crystal, case, method, remark, ¹⁷O C_Q [MHz]
amorphous In-Ga-Zn oxide (In:Ga:Zn = 5:1:6), "O atom (bonded to 3 In and 1 Zn at 1.99 to 2.20 Å), defect-free, quenched sample 6", r²SCAN with semicore states, such values missed their lab check; a learned potential made the glass, 3.20